Simulation summary

Q: What does r2SCAN give for interstitial He in ZrO2 [Pca21]?
A: The binding energy of one added He atom is -1.64 eV, the volume that one added He atom takes up is 4.1 Å³ and the change of the cell's net moment with one He atom added is 0.00 μB.

Q: What does HSE06 give for Sr3AlAs3 [Cmce]?
A: The calculated band gap is 1.60 eV.

Q: What does HSEsol give for Sr8Hg7ZnS16 [P-1]?
A: The calculated band gap with spin-orbit coupling is 3.16 eV, the density is 4.69 g/cm³ and the energy above competing phases is 87 meV/atom.

Q: What does r2SCAN give for a (010) slab of orthorhombic ZrTi₂S [Cmcm, #63]?
A: The work function is 3.92 eV.